crystal & space group & method & net spin moment [μB per atom] \\
\hline
MnBr2 & Pnnm & r²SCAN+U & 0.00 \\
Hg7Mn3F20 & R-3m & r²SCAN+U & 0.00 \\
CsReI2Cl2 & C2/c & r2SCAN & 0.00 \\
VCO3 & R-3c & PBE & 0.60 \\
Zr2Al & I4/mmm & r2SCAN & 0.00 \\
(H3O)NaH3IO6 & R3 & r²SCAN+rVV10 & 0.00 \\
Ti4RuSi3 & I4/mcm & r2SCAN & 0.00 \\
NbF2 & P42/mnm & r2SCAN & 1.00 \\
Li6O(O2)2 & P31m & r2SCAN & 0.00 \\
HfTa4VO3 & Pmmn & PBE & 0.00 \\
Ba2CuOsO6 & I4/mmm & r2SCAN & 0.26 \\
CsAlF4 & P4/mmm & r2SCAN & 0.00 \\